Formula	Case	Method	Remark	Result
H-terminated diamond(100)-(2×1), one H per dimer atom	etch step (*C)2(*CH)CH + HCl(g) → (*C)2CHCl + *CH2 (HCl breaking the C-C dimer bond), periodic slab with a lateral area of 1.01 nm²	RPBE//r²SCAN+rVV10	r2SCAN+rVV10 missed its lab check on barriers; a higher saddle may lie on the way; the saddle covers only a later part of the step; the saddle covers only part of the step	reverse activation energy 0.11 eV
low-cristobalite SiO2(101) carrying 4.9 single (Q³) SiOH groups per 100 Å²	reaction O-H* + BCl3 + NH3 → O-BCl2* + NH3·HCl (first ligand exchange), periodic cell with a 1.63 nm² cross section	HSE06-D3(BJ)//r²SCAN+rVV10 with a ωB97M-V cluster correction	r2SCAN+rVV10 missed its lab check on barriers; a higher saddle may lie on the way; the saddle covers only a later part of the step; the saddle covers only part of the step	activation barrier for the reverse reaction, starting from the adsorbed products 0.01 eV
clean InN(0001) 2x2, In adatom model	reaction NH3(g) → NH2* + H* (dissociative adsorption; NH2 goes to the In rest atom and H to the In adatom) at an adatom and the nearest rest atom (bare In and bare In), 1.30 nm² slab cell	r²SCAN+rVV10	this method missed its lab check on barriers; its electronic state is in doubt; the path was followed in a higher electronic state	reverse activation energy 1.59 eV
an N dangling bond (backed by two Al and one Ga) near the interface of SiO2 on the polar faces of Al0.25Ga0.75N	0.8 Å into the Al0.25Ga0.75N from interface 2, the N face, (000-1), of Al0.25Ga0.75N against SiO2, total charge 0, reaction: N-H → bare N + H on a nearby anion	HISS	one path at one site in one model; the end is hardly a minimum; not checked against measurements	reverse activation energy 0.07 eV; energy of reaction (final minus initial state) 1.19 eV
an O vacancy near the interface of HfO2/SiO2 on Si(110)	0.4 Å into the amorphous SiO2 from interface 3, the second interface of SiO2 with HfO2, total charge 0, reaction: Si-Si + H2 → Si-H + H-Si	DFT-HSE06	one path at one site in one model; not checked against measurements	reverse activation energy 2.54 eV
clean GaAs(001)-c(4×4)β	reaction Sb(CH3)3(g) → Sb(CH3)2* + CH3* (dissociative adsorption) at the two atoms of one dimer (bare As and bare As), the dimer is the middle one of its block, 1.28 nm² cell	HSE06-D3(BJ)//r²SCAN+rVV10	r2SCAN+rVV10 missed its lab check on barriers; one fragment hasn't reached its own site; other bonds change too	reverse activation energy 1.72 eV
GaSb(110) (clean surface)	etch step *SbH2 + *SbH → *Sb + SbH3(g) (SbH3 forming from SbH2 and a neighbouring SbH; once the site has reacted with 3 HCl), periodic slab with a lateral area of 1.58 nm²	HSE06-D3(BJ)//r²SCAN+rVV10	not checked against measurements; other bonds change too; the initial surface may have a lower form; the path doesn't form the gaseous product	Ea,rev (from adsorbed products) 0.41 eV
near-interface indium dangling bond (backed by two phosphorus atoms and one oxygen atom) in a stack of HfO2 on indium-terminated InP(001)	0.9 Å into the InP from interface 2, the lower cation-terminated (001) face of InP against HfO2, total charge +1, reaction: In-H → bare In + H in a nearby bond	DFT-HSE06	one path at one site in one model; an end point may not be fully relaxed; more than one step, with one saddle converged; the products have a lower arrangement; not checked against measurements	reverse activation energy 0.46 eV
H-covered AlN(0001) surface	reaction Ga(C2H5)3(g) + H* → Ga(C2H5)2* + C2H6(g) (exchange with a surface group; the molecule's C atom bonds to the surface group's H atom, and the rest of the molecule stays on the surface) at a surface Al atom, 3/4 ML H, 1.00 nm² supercell	r²SCAN+rVV10	not checked against measurements; a higher saddle may lie on the way; a lower path may exist; other bonds change too; the saddle covers only a later part of the step; the saddle covers only part of the step	Ea,rev (from adsorbed products) 2.22 eV
(100) silicon with a 2×1 dimer reconstruction and every dimer atom singly F-terminated	etch step (*Si)2SnF2 → the surface without it + SnF2(g) (SnF2 leaving; once the site has reacted with 1 F2; Sn in place of the reacting Si atom), periodic slab with a lateral area of 1.18 nm²	HSE06-D3(BJ)//r²SCAN+rVV10 with a ωB97M-V cluster correction	r2SCAN+rVV10 missed its lab check on barriers; a higher saddle may lie on the way; the product is barely a minimum; the saddle covers only a later part of the step; the saddle covers only part of the step; the saddle may be that of another motion	Ea,rev (from adsorbed products) 0.02 eV
clean (001) face of ZrO2 in the monoclinic phase	etch step *OH + *OH → *O + H2O(g) (H2O forming from OH and a neighbouring OH; once the site has reacted with 2 HCl), periodic slab with a lateral area of 1.07 nm²	rev-vdW-DF2//r²SCAN+rVV10	not checked against measurements; the initial surface may have a lower form; the product is barely a minimum; the surface is metastable, as it has a lower form	Ea,rev (from adsorbed products) 0.01 eV
interfacial Si dangling bond with two Si and one Ge neighbours at HfO2/SiO2 on Si0.5Ge0.5(001) coherently strained to Si	0.5 Å into the Si0.5Ge0.5 from interface 1, the upper (001) face of Si0.5Ge0.5 against SiO2, total charge 0, reaction: Si-H → bare Si + H in a nearby bond	RPBE	one path at one site in one model; the products have a lower arrangement; the same calculation in HSE06 missed its lab check	reverse activation energy 0.49 eV; energy of reaction (final minus initial state) 1.80 eV
NH2/NH-terminated β-Si3N4(0001) (6.0 NH2/nm², 6.0 NH/nm²)	etch step (*N)2(*NH)SiCl + HF(g) → (*N)(*NH)SiClF + *NH (HF breaking the Si-N back bond (to *N)), periodic slab with a lateral area of 1.50 nm²	HSE06-D3(BJ)//r²SCAN+rVV10 with a ωB97M-V cluster correction	r2SCAN+rVV10 missed its lab check on barriers; a higher saddle may lie on the way; the saddle covers only a later part of the step; the saddle covers only part of the step	reverse activation energy 0.72 eV
tetragonal SrTiO3(001) exposing a bare SrO surface plane	etch step SF4(g) → F (on 2 Sr) + F (on 3 Sr and 1 Ti) + SF2 (on 2 O and 2 Sr), with the surface's Ti-O, Sr-O and Sr-O parted (SF4 breaking its S-F bond), lateral cell area of 1.21 nm²	HSE06-D3(BJ)//r²SCAN+rVV10	not checked against measurements; the path starts from an adduct; the saddle covers only a later part of the step; the saddle covers only part of the step	reverse activation energy 2.11 eV